Simulation summary

Formula  Symmetry  Case  Method  Remark  Result
monoclinic HfO2  P21/c  In on Hf's site next to interstitial Li  DFT-HSE06  -  metastable transition level above valence band (0/-1) 5.64 eV; metastable transition level below conduction band (0/-1) 0.05 eV
La4MnOS6  P63mc  (10-10) facet, top layer half a layer of Mn, then S  DFT-r2SCAN  -  outer atoms move out from slab middle (Mn) -0.43 Å
Ag2BeSiS4  I-4  Si(S)  r2SCAN with HSE06 band edges  further charges may be stable  transition level above valence band (-1/-2) 2.97 eV; transition level below conduction band (-1/-2) 0.41 eV
BaCaGaF7  P2/c  (111) surface, ending in 4 F over 3 F, from the bulk band edges  DFT-HSE06  -  ionization energy 9.87 eV